- (-111)-oriented monoclinic HfO2 after surface hydroxylation (2.3 × 10¹⁴ terminal and 2.3 × 10¹⁴ bridging OH groups/cm²), surface O atom (bonded to 3 Hf, and to Si of the adsorbate; 1.3 Å below the adsorbate-free surface's top heavy atom) beside intact adsorbed trisilylamine, coverage = 0.76/nm2: r2SCAN+rVV10 min. O-Hf bond distance 2.16 Å, max. O-Hf bond distance 2.27 Å, length of the O-Si bond to the adsorbed species 1.83 Å